According to EAM (force field), bcc Fe (-3.6% axial strain along [001] at fixed cross-section) has an energy relative to the unstrained cell of 11.46 meV/atom and a uniaxial stress, positive in tension of -8.549 GPa.
According to LAK, In3NAs2 (P3m1) has a density of states within about 0.2 eV of the Fermi level of 0.092 states/eV per atom.
At the DFT (LDA) level, MnTe (P63/mmc, hexagonal) shows a largest spin moment on one atom of 4.184 μB. Measurements on it find an ordered moment of 5 μB (NiAs type, for Mn).
According to DFT (LDA), ScGe2SbTe5 (P3m1, trigonal) (+2.4% (0001) biaxial strain) has a volume of 28.0 Å³ per atom.
According to hybrid DFT (HSE06), a free-standing 2D crystal of MoSe2 has a theoretical smallest direct gap of 1.904 eV.
According to AM05, CsCl-type LiAu (Pm-3m) has a density of states within about 0.4 eV of the Fermi level of 0.235 states/eV per atom.
At the DFT-PBEsol level, GeSi2O6 (C222) shows a formation energy of -2.44 eV per atom.
According to HSE03, ThGeO4 (I41/a, tetragonal) (-0.75% (001) biaxial strain) has a theoretical smallest direct gap of 5.887 eV.
At the SevenNet-l3i5 (machine-learned potential) level, GeTaCSn (P3m1, trigonal) shows a formation energy of 0.60 eV per atom.
According to PET-MAD-S 1.6 (machine-learned potential), SrN2 (I4/mmm, tetragonal) has a formation energy of -0.65 eV per atom.
According to DFT-PBE, ZrMoN2 (R-3m, rhombohedral) has a lattice constant a of 3.197 Å, a lattice constant c of 15.05 Å, a density of 8.048 g/cm³, a mean distance to the nearest neighbour of 2.228 Å, a shortest distance from Zr to its first shell of neighbours of 2.238 Å and a longest distance from Zr to its first shell of neighbours of 2.238 Å.
At the MACE-MPA-0+D3(BJ) (machine-learned potential) level, HgZn3S2Se2 (Amm2, orthorhombic) (-1% (010) biaxial strain) shows a volume of 22.4 Å³ per atom.
According to DFT-PBE, YIn4N5 (I4/m, tetragonal) (lattice parameters set to YSc4N5 values) (remark: doubtful) has a hole mass (harmonic mean over directions) of 0.538 m_e.
At the DFT (LDA) level, Ti2WMoSi4 (Pm, monoclinic) shows a volume of 14.0 Å³ per atom.
At the GFN1-xTB (tight binding) level, In5AlP6 (P-4m2) shows a lowest optical phonon at the zone centre (negative if imaginary) of 43.12 cm⁻¹.
According to DFT-PBE, Lu2ScAlO6 (P4/mmm, tetragonal) has a volume of 11.3 Å³ per atom.
At the PBEsol+U level, Cr3FeO6 (R3, rhombohedral) (-3% (0001) biaxial strain) shows a largest spin moment on one atom of 3.800 μB.
According to DFT-PBE, YCu (Pm-3m, cubic) (remark: without LO-TO splitting) has a highest zone-center phonon of 147 cm⁻¹.
According to LAK, PbSiGe2 (R3m, rhombohedral) (+2.4% axial strain along [0001] at fixed cross-section) has a theoretical band gap of 0.00 eV.
According to HSE06@PBE, K2TaNbO6 (R3m, rhombohedral) has a theoretical band gap of 4.08 eV. Measurements on KTa0.5Nb0.5O3 (alloy) find a band gap of 3.6 eV.
According to DFT-PBEsol, B4P2AsSb (Pmm2) has a volume of 13.5 Å³ per atom.
According to r2SCAN+rVV10, MnRu (Pm-3m, cubic) has a magnetic moment of 1.57 μB per atom.
At the DFT-PBE level, Cu2Co2AsSb (P4mm, tetragonal) (+0.75% uniaxial strain parallel to [110]) shows a mean transverse strain of -0.209 %.
At the DFT-PBEsol level, VWN (P4/nmm) (on the lattice of ZrWN) shows a density of states within about 0.2 eV of the Fermi level of 0.459 states/eV per atom, a Drude plasma energy (mean over directions) of 5.494 eV, a Drude plasma energy (in the basal plane) of 6.718 eV, a Drude plasma energy (along c) of 0.548 eV, a resistivity times mean free path, ρλ (mean over directions) of 10.57 10⁻¹⁶ Ω m² and a resistivity times mean free path, ρλ (in the basal plane) of 7.082 10⁻¹⁶ Ω m².